Simulation summary

At the PBEsol on r²SCAN+rVV10 geometries level, a free-standing (101) slab of polar orthorhombic (Pca21) ZrO2 with 8 cation layers (c-axis polarization, 4 H2O added to each side of the slab, in-plane cell area 37 Å²) (remark: not checked against measurements; includes the effect of the field from its faces' net charge; it may have no barrier to the lower form; only metastable) shows a surface excess energy per unit area relative to the parent crystal and gaseous H2O at 0 K, averaged over both sides of -0.418 J m⁻² and an excess energy over the bulk monoclinic (P21/c) polymorph and free H2O molecules at 0 K of -68.6 meV per cation.

According to LDA on r²SCAN+rVV10 geometries, a free-standing (001) film of 6 cation layers cut from polar orthorhombic (Pca21) Hf0.5Zr0.5O2 (polar axis c, Hf and Zr in alternate planes, with 2 × (F⁻ added on the positive face and O replaced by F on the negative face) per 26 Å² cell, faces named by its polarization as cut) (remark: not checked against measurements; the film left that phase as it relaxed, and what it became depends on the search) has a surface excess energy per unit area, averaged over the top and bottom surfaces and referenced to the crystal and free HF and H2O at 0 K of -0.111 J m⁻², an energy measured from bulk monoclinic (P21/c) and reservoirs of free HF and H2O at 0 K of 13.4 meV per cation and a vacuum-level shift on going from the negatively to the positively polarised face of 0.01 eV.

At the r²SCAN on r²SCAN+rVV10 geometries level, a free-standing (011) slab of polar orthorhombic (Pca21) HfO2 with 7 cation layers (polar axis: c, adsorbates: none) (remark: not checked against measurements; includes the effect of the field from its faces' net charge; it may have no barrier to the lower form; only metastable) shows a surface excess energy per unit area relative to the parent crystal, averaged over both sides of 1.910 J m⁻² and an energy measured from that of the bulk P21/c monoclinic structure of 694.1 meV per cation.